Computed values

Zr<sub>2</sub>Sn (I4/mmm)
functional: r²SCAN
shear modulus G: 42 GPa
Young's modulus: 112 GPa

BaAl<sub>2</sub>Se<sub>4</sub> (Cccm)
functional: r2SCAN+rVV10
E<sub>form</sub>: -1.52 eV/atom

Mn<sub>3</sub>FeCo<sub>4</sub> (103) (P4/mmm)
functional: r²SCAN
workfunction: 4.32 eV

Rh2AlSi2 (P-3m1), (01-11) surface
functional: the study of adsorption in HSE06 (starting from r2SCAN's structures)
H adsorption energy (HSE06): -0.177 eV
CO adsorption energy (HSE06): -0.89 eV
atomic hydrogen adsorption energy minus CO adsorption energy with the HSE06 hybrid functional: 0.72 eV